Simulation summary

* WC/HfO2/SiO2 interface model with HfO2 and SiO2 thicknesses of 1.8 and 0.7 nm, 1 Sc in its cap plane and 3 N in its oxygen plane: our DFT code (r²SCAN) VT 0.276 V, base-10 logarithm of the gate leakage current density -3.79 A/cm², gate effective work function 4.48 eV
* half-Heusler MnIrSb (F-43m): r2SCAN (remark: the magnetic order is undecided) site magnetic moment (max.) 3.80 μB, saturation magnetisation μ_0M_s 0.70 T, absolute spin polarisation at the Fermi level 17 %, energy of the lowest non-ferromagnetic order relative to the ferromagnetic state 1 meV per magnetic atom; vs experiment: saturation moment per atom 1.27 μB (C1_b half-Heusler)
* ZnCu2Pt3 (Cmmm), neutral zinc vacancy defect: r2SCAN ΔM_tot per vacancy 0.00 μB
* Li3Ba4SiP2 (R3m): r2SCAN average volume per atom 32.1 Å3/atom
* PtGeP (Pbca), (001) facet: r²SCAN+rVV10 E_surf 1.32 J/m^2
* Cu: the Cu(100) surface with 2 Cu and 1 Si added, structure c62efa: our DFT code (PBEsol) energy relative to the initial configuration -0.43 eV
* In2Zn2S5 (R3m): r²SCAN+rVV10 magnetic moment per atom 0.00 Bohr magnetons per atom
* TiCuLiF6 (P312): r2SCAN formation energy per atom -3.02 eV per atom
* BiPdCa (F-43m), (100) facet: r²SCAN+rVV10 electron work function 3.96 eV
* TiZnN2 (Pmc2_1): r²SCAN+rVV10 average volume per atom 11.8 Å3/atom
* AuPdDySi2 (I-4m2), (101) facet: r2SCAN E_surf 1.46 J/m^2
* ThTe (P-6m2): r²SCAN+rVV10 magnetic moment per atom 0.00 Bohr magnetons per atom
* SmRh2Ge2 (I4/mmm): r2SCAN (remark: 4f moments left out) magnetic moment per atom 0.00 Bohr magnetons per atom
* AlOI (Pca21): r²SCAN+D4 average volume per atom 22.8 Å3/atom
* HgS2O7 (C2/c), (010) facet: r²SCAN+rVV10 depth of the valence band maximum below the vacuum level in semilocal DFT 9.11 eV, electron affinity (semilocal DFT) 6.36 eV
* NpOSe (P4/nmm): r2SCAN elongation of the equilibrium crystal shape 1, relative area of the most exposed facet family in the Wulff construction 63 %, surface energy weighted by Wulff facet area fractions 0.59 J/m^2
* RhLa (Cmcm): PBEsol average volume per atom 22.6 Å3/atom
* fourfold-coordinated vacancy adjacent to one Sr dopant in polar HfO2 at Δμ(O) = −4.5 eV: VASP (PBEsol, Makov-Payne) (remark: Fermi level 2 eV below the conduction edge) E_form 2.46 eV
* SnCuLa (P-6m2): r2SCAN average volume per atom 25.4 Å3/atom
* half-Heusler PtScSb: r2SCAN formation energy per atom -1.31 eV per atom
* farringtonite Mg3P2O8: r2SCAN electronic part of the relative permittivity at the r²SCAN level 2.39
* CsAuBr4O12 (C2): r2SCAN magnetic moment per atom 0.00 Bohr magnetons per atom
* WSe2–MoSe2 alloy (20% MoSe2) doped with Nb to 10^19.5 cm⁻³, grown at 1100 °C, anion share 0.75 and a hydrogen partial pressure of 10^−4 bar, with a post-growth anneal at 550 °C: VASP (PBEsol with hybrid band edges) (remark: in holes, at the solubility limit) log10 of the doping limit in cm⁻³ 20.83
* PbPtLa (P-62m): r²SCAN+rVV10 average volume per atom 24.6 Å3/atom